Calculated properties

GaHoIr(101) slab (space group Pnma) | r2SCAN meta-GGA | work function: 3.25 eV
O6ReTa (space group R3) | HSE06 hybrid DFT | calculated minimum direct energy gap: 2.73 eV